Computed values

Formula & Symmetry & System & Theory & Remark & Result \\
\hline
gaseous SbH2(vinyl) & - & name: dihydrido(vinyl)antimony & G0W0@ωB97X-D3(BJ)//ωB97X-D3(BJ) & not checked against measurements & negative of the energy of occupied level 2 relative to vacuum, counted from the highest, degenerate levels grouped 10.4 eV; negative of the energy of occupied level 3 relative to vacuum, counted from the highest, degenerate levels grouped 11.3 eV; negative of the energy of occupied level 4 relative to vacuum, counted from the highest, degenerate levels grouped 12.3 eV; negative of the energy of occupied level 5 relative to vacuum, counted from the highest, degenerate levels grouped 14.2 eV; negative of the energy of occupied level 6 relative to vacuum, counted from the highest, degenerate levels grouped 15.8 eV; negative of the energy of occupied level 7 relative to vacuum, counted from the highest, degenerate levels grouped 17.9 eV \\
am-Al2O3 with a surface OH concentration of 7.2 per nm² & - & C atom (bonded to 2 H, N and C) of intact adsorbed EtNH2, coverage 0.90 per nm² & r2SCAN on r2SCAN+rVV10 geometries & one small patch, and a learned potential made the glass; the surface is metastable, as it has a lower form & C Bader charge (ground state) 0.36 e; C Bader charge (core-hole state, incl. hole charge) -0.76 e; Bader electrons gained by the adsorbate upon core-hole creation (overestimates the charge transfer) 0.09 \\
zincblende GaP & F-43m & tantalum dopant on a gallium site (TaGa), in its lowest form at each charge & r2SCAN & not checked against measurements & relaxation volume in charge state 0 7.1 Å3; formation energy sensitivity to equibiaxial tensile strain in the (001) plane for the defect with charge 0, ∂E_form/∂ε -45 meV/%; dE_f/dε (uniaxial stress ∥ [110], tensile ε > 0, q = 0) -22 meV/% \\
TiN & Fm-3m & ordered alloy formed by replacing 1 out of every 8 N atoms with O, neutral Ti8N7O cell of symmetry Fm-3m, in tension along [100], other stresses relaxed & r2SCAN & - & strain energy at 12.5% tensile strain 144.7 meV/atom; strain energy at 15% tensile strain 187.0 meV/atom; strain energy at 17.5% tensile strain 227.9 meV/atom \\
an adatom of Ni on free-standing monolayer arsenene (buckled honeycomb) & - & - & dielectric-dependent range-separated hybrid r2SCAN & - & favoured charge state q for E_F in the middle of the gap 0.00 e; upper end of the range of stable charges 1 e; most negative stable charge state -1 e \\
m-ZrO2 & - & tantalum–strontium complex (TaZr–SrZr), in its lowest form at each charge & DD-r2SCAN & not checked against measurements & V_rel (q = -2, E_F = VBM) 11.6 Å3; relaxation volume ΔV_rel of the -2 charge state, Fermi energy at the conduction band edge 11.0 Å3 \\
gas-phase dissociation SnMe3(NCO) → SnMe3 + NCO & - & - & CCSD(T)//ωB97X-D3(BJ) & not checked against measurements & bond dissociation energy D_0 4.28 eV \\
α-cristobalite SiO2(101) at a hydroxyl coverage of 4.9 nm⁻² (one OH per silanol Si) & - & reaction O-WF5* + H2S → O-WF4(SH)* + HF (co-reactant's ligand exchange; following O-H* + WF6 → O-WF5* + HF; the grafted W is bonded to one O of the surface), 1.63 nm² cell & r2SCAN+rVV10 & - & saddle-point distance R(W···S) of the bond formed in the reaction 2.52 Å; saddle-point distance R(H···O) of the bond formed in the reaction 1.07 Å; saddle-point distance R(H···F) of the bond formed in the reaction 1.22 Å; TS bond length of the scissile S-H bond 1.84 Å; TS bond length of the scissile O-H bond 1.12 Å; TS bond length of the scissile W-F bond 2.19 Å \\
cubic In2O3 & - & technetium dopant on an indium site (TcIn), charge +1, spin 3/2, on the In site with 6 O at a mean 2.18 Å, about S6 symmetry, nucleus: In with 6 O at 2.12 to 2.27 Å, 3.35 Å from the atom with the most spin, mean of 6 alike & DD-PBE0 on HSE06 geometries & - & quadrupolar coupling constant C_Q of ¹¹⁵In 145 MHz; local spin population from Voronoi analysis 0.010 electrons \\
gas-phase reaction In(Me-amd)3 + H2O → In(OH)(Me-amd)2 + HMe-amd & - & Me-amd: N,N'-dimethylacetamidinato & ωB97M-V//PBE0-D3(BJ) & not checked against measurements & reaction Gibbs free energy at 298 K and 1 bar 18 kJ/mol; reaction Gibbs free energy at 500 K and 1 bar 5 kJ/mol; reaction Gibbs free energy at 700 K and 1 bar -9 kJ/mol \\
diamond cubic Si & Fd-3m & Ga on Si's site next to interstitial Mn, charge 0, spin 2, about Cs symmetry, nucleus: Si with 3 Si at 2.34 to 2.39 Å, 1 Ga at 2.45 Å and 1 Mn at 2.77 Å, 2.77 Å from the atom with the most spin & DD-PBE0 on HSE06 geometries & - & local spin population from Voronoi analysis 0.024 electrons \\
hydroxylated m-HfO2(-111) with 2.3 terminal and 2.3 bridging OH groups per nm² & - & reaction O-Zr(C5H5)(NMe2)2* + H2O → O-Zr(C5H5)(NMe2)(OH)* + HNMe2 (co-reactant's ligand exchange; following O-H* + ZrCp(NMe2)3 → O-Zr(C5H5)(NMe2)2* + HNMe2; the grafted Zr is bonded to two O of the surface), 1.31 nm² cell & transition-state theory on RPBE//r2SCAN+rVV10 & r2SCAN+rVV10 missed its lab check on barriers; a higher saddle may lie on the way; the barrier may be largely the molecule's release from another site & common logarithm of the barrier-crossing frequency per free site, in s⁻¹, from the gas at 1 Torr and 300 °C -10.6; common logarithm of the barrier-crossing frequency per free site, in s⁻¹, from the gas at 1 Torr and 400 °C -8.8; log10 k_ads→TS (k in s⁻¹) at 100 °C -12.8; log10 k_ads→TS (k in s⁻¹) at 200 °C -7.4; log10 k_ads→TS (k in s⁻¹) at 300 °C -3.9; log10 k_ads→TS (k in s⁻¹) at 400 °C -1.4 \\
CuCl(110) & - & ligand transfer Cl* + HBr → Br* + HCl, which hands Br to a top Cu atom (originally bonded to 3 Cl), 1.60 nm² cell & RPBE//r2SCAN+rVV10 & not checked against measurements; the whole slab distorted, so it may not be the real surface & reactant adsorption energy before reaction (negative means binding) 0.17 eV; ΔE_rxn (separated reactants → separated products) -0.23 eV; energy of reaction from the isolated reactants to the adsorbed products, without desorption -0.07 eV; E_des(product) -0.15 eV \\
amorphous-phase Ga2O3 & - & O atom (neighbours Ga at 1.87 Å (which has 4 O), Ga at 1.87 Å (4 O), Ga at 2.10 Å (4 O); 2.22 Å from the defect) at an O vacancy holding one H (charge -1; as H on metal; the missing O was bonded to 3 Ga; nearest metals Ga at 2.0 Å, Ga at 2.0 Å, Ga at 2.6 Å, Ga at 2.7 Å and Ga at 3.0 Å) & HSE06 ΔSCF on r2SCAN geometries & not checked against measurements; a learned potential made the glass; metals trap two of the electrons; without the cell's charged background, about 0.2 eV higher per unit of positive charge & O 1s core-level binding energy shift relative to the O average in the defect-free film -0.72 eV \\
amorphous Ga-Zn oxide (Ga:Zn = 2:1) & - & Ga atom (neighbours O at 1.82, 1.83 and 1.94 Å; H at 1.60 Å; nearest metal Zn at 2.79 Å; 1.6 Å from the defect) at an O vacancy holding two H (charge 0; as two H on metals; the missing O was bonded to 2 Ga and 2 Zn; nearest metals Ga at 2.2 Å, Ga at 2.4 Å, Zn at 2.5 Å, Zn at 2.6 Å and Ga at 3.6 Å) & r2SCAN & such values missed their lab check; a learned potential made the glass & gallium-71 quadrupolar coupling C_Q 26.2 MHz; asymmetry parameter of the nuclear quadrupole interaction 0.44 \\
β-Si3N4(0001) with 6.0 NH2 and 6.0 NH per nm² & - & reaction N-H* + SnMe4 → N-SnMe3* + CH4 (first ligand exchange), 1.50 nm² cell & rev-vdW-DF2//r2SCAN+rVV10 & not checked against measurements & E_ads before reaction (negative = bound) -0.43 eV; ΔE_rxn (separated reactants → separated products) -0.60 eV; E(adsorbed products before desorption) − E(separated reactants) -0.75 eV; ΔE_des (gaseous product) 0.15 eV \\
tetragonal HfSiO4 & I4_1/amd & titanium–boron complex (TiHf–BSi), charge 0, spin 1/2, about Cs symmetry, nucleus: Hf with 8 O at 2.09 to 2.31 Å, 2.31 Å from the atom with the most spin & DD-PBE0 on HSE06 geometries & hardly checked against measurements for such a metal; a lower, rearranged state exists; the isotropic part lacks core polarization & isotropic hyperfine coupling constant of ¹⁷⁷Hf -14.2 MHz; axial part (A∥ − A_iso)/2 of the ¹⁷⁷Hf hyperfine tensor -0.59 MHz \\
cubic Y2O3 & Ia-3 & Si on Y's site next to a vacancy of O, charge -3, on the Y site with 6 O at 2.25 to 2.33 Å, atom: Y with 5 O at 2.28 to 2.34 Å and 1 Si at 2.82 Å, 2.4 Å from the defect & r2SCAN & - & net Bader charge on Y in the ground state 2.05 e; defect-induced change in the Bader charge on yttrium -0.16 e \\
chlorine substituting for oxygen in amorphous indium gallium oxide with In:Ga = 2:1 & - & mean over sites & HSE06 & a learned potential made the glass; not checked against measurements; a lower hop is often missed; one hop doesn't show how mobile it is & lowest single-jump migration energy of Cl (charge +1) 1.63 eV \\
cyclo[C(O)CHCH2CHCHCHCHCH]* + O* → cyclo[C(O)CCH2CHCHCHCHCH]* + OH* on Rh(100) & - & - & optB88-vdW//rev-vdW-DF2 & the same calculation in rev-vdW-DF2 missed its lab check & reaction barrier referenced to the separately adsorbed reactants 1.03 eV \\
interstitial H near the interface of SiO2 on Si0.75Ge0.25(110) strained to Si & - & 1.3 Å into the amorphous SiO2 from interface 1, bonded to 1 O at charge +1, bonded to 1 Si at charge -1 & TASK & one site in one model; one charge is only metastable; its rebonding leaves an atom further out short of a bond; the same calculation in HSE06 missed its lab check & (+1/0) charge transition level above the VBM of Si0.75Ge0.25 -0.10 eV \\
wurtzite ZnS doped with 25% Mg on the cation sites & - & stress-free, one quasi-random Zn36Mg12S48 cell, single domain & PBEsol & not checked against measurements & stiffness tensor element c11 112 GPa; stiffness tensor element c12 57 GPa; stiffness tensor element c13 47 GPa; stiffness tensor element c33 127 GPa; stiffness tensor element c44 24 GPa \\
TS2 for cleavage of the Si–N bond of Si(OH)3–NHSiH3 (silicon nitride cluster model) by aqueous H3PO4 & - & 2 further explicit waters, etchant at 1 mol/L, associative path; at this point: Si-N breaks & ωB97M-V/SMD//B3LYP-D4 & - & Si-N WBO (bond to leaving group) 0.17; central Si atomic charge (IAO) 1.91 e; partial charge on the leaving nitrogen from intrinsic atomic orbital analysis -0.99 e \\
thermal ALD of Ni on Ni(111) from Ni(tmeda)Cl2, then HI, then H2 & - & doses: 10 Pa for 2 s then 100 Pa for 10 s then 100 Pa for 10 s, with 5 s purges, tmeda: tetramethylethylenediamine & a mean-field microkinetic model on rev-vdW-DF2 (worse than guessing on published processes) & this model missed its lab check; the model has no sink for the precursor's carbon, so any that stays limits growth; no sign that the precursor is stable; rests on which adsorbates are assumed to crowd each other; by-products leave only because the model's crowding weakens their binding & maximum deposition temperature within the ALD window, scanned from 50 to 400 °C 400 °C \\